{"formula": "monoclinic Li3PaZr2S6 (lithium protactinium zirconium sulfide)", "sg": "C2/m", "xc": "r²SCAN", "dNN(Li–S) [Å]": 2.59, "dNN(Zr–S) [Å]": 2.63, "dNN(Pa–S) [Å]": 2.70}
{"formula": "Ba4As3", "sg": "I-43d", "xc": "r2SCAN+rVV10", "g(EF) [per eV per atom]": 1.16}
{"formula": "monoclinic MgAl2GeO6", "sg": "C2/c", "xc": "HSE06", "calculated energy band gap [eV]": 4.7}
{"formula": "orthorhombic intermetallic Y2Zn3In3", "sg": "Pmmm", "xc": "r²SCAN", "remark": "metallic, and in good metals electrons carry most of the heat", "K/μ": 1.55, "longitudinal acoustic velocity [km/s]": 4.28, "transverse wave speed cT [km/s]": 2.52, "Debye velocity [km/s]": 2.79, "Debye temp. [K]": 299, "minimum lattice thermal conductivity κ_min [W/(m·K)]": 0.67}